[vdW-DF2] HfBr4 on W(110) with one threefold-hollow O per two surface W atoms in a (2×1) arrangement, non-dissociative adsorption, θ = 0.88 nm⁻² (remark: not checked against measurements; partly dissociated, with a bond stretched by over 18%): binding energy to the surface (negative if bound) = -1.24 eV
[RPA+rSE@PBEsol//r2SCAN+rVV10] RuO4 adsorbed on β-Si3N4(0001) with 6.0 OH and 6.0 NH per nm², coverage 0.67 per nm², intact (remark: not checked against measurements; the surface is metastable, as it has a lower form): binding energy to the surface (negative if bound) = -0.46 eV